First-principles data

Task: estimate the DFT (r2SCAN) result for lanthanum antimonide (LaSb) (No. 194).
Answer: total energy with respect to the Pm-3m structure -68.50 meV/atom

Task: estimate the RPA@r2SCAN result for CsMgF3 (Pm-3m) (started as P4/mbm).
Answer: total energy with respect to the Pm-3m structure -0.05 meV/atom

Task: estimate the RPA@r2SCAN result for α-Li3N.
Answer: total energy with respect to the Pm-3m structure -8.98 meV/atom

Task: estimate the r2SCAN+SOC result for uranium arsenide (UAs) (No. 194) (starting model isostructural with NiAs) (remark: doubtful: it includes the strain energy of another functional's geometry).
Answer: total energy with respect to the Pm-3m structure 74.85 meV/atom